Q: What does RPBE give for an adsorbed Au monomer on clean θ-TaN(0001) (Ta-terminated) (unreacted with the surface) (remark: the same calculation in r2SCAN+rVV10 missed its lab check)?
A: The atomic binding energy to the surface, referenced to the atom in vacuum (positive if bound) is 3.62 eV.

Q: What does r²SCAN+rVV10 give for a single Cu adatom on 4H-SiC(0001), with one H on each top Si atom (unreacted with the surface) (remark: this method missed its lab check)?
A: The atomic binding energy to the surface, referenced to the atom in vacuum (positive if bound) is 0.74 eV.

Q: What does RPBE give for an adsorbed Ru monomer on TiN(111) precovered with one monolayer of O in the positions of the next N atoms (unreacted with the surface) (remark: the same calculation in r2SCAN+rVV10 missed its lab check; an idealized termination)?
A: The atomic binding energy to the surface, referenced to the atom in vacuum (positive if bound) is 2.11 eV.

Task: estimate the DFT (PBEsol) result for a single Ir atom adsorbed on clean RuAl(110) (unreacted with the surface) (remark: the same calculation in r2SCAN+rVV10 missed its lab check).
Answer: atomic binding energy to the surface, referenced to the atom in vacuum (positive if bound) 6.89 eV

Q: What does DFT (PBEsol) give for an isolated rhodium atom adsorbed on the graphene basal plane (unreacted with the surface) (remark: the same calculation in r2SCAN+rVV10 missed its lab check)?
A: The atomic binding energy to the surface, referenced to the atom in vacuum (positive if bound) is 2.34 eV.

Q: What does DFT (PBEsol) give for an isolated Bi adatom on Cu(100) (unreacted with the surface) (remark: the same calculation in r2SCAN+rVV10 missed its lab check)?
A: The atomic binding energy to the surface, referenced to the atom in vacuum (positive if bound) is 3.66 eV.

Task: estimate the HSE06+D3(BJ)//r²SCAN+rVV10 result for a single Nb adatom on monolayer WSe2 (unreacted with the surface) (remark: the same calculation in r2SCAN+rVV10 missed its lab check).
Answer: atomic binding energy to the surface, referenced to the atom in vacuum (positive if bound) 1.94 eV

Task: estimate the r²SCAN+rVV10 result for a single Sb adatom on bare NiSi(010), in the setting Pnma, whose b is the shortest axis (including any reaction with the surface) (remark: this method missed its lab check; may include a change of the surface itself; it reacts with the surface, and a lower structure may well be missing; the thin slab distorts; the surface is metastable, as it has a lower form).
Answer: atomic binding energy to the surface, referenced to the atom in vacuum (positive if bound) 3.83 eV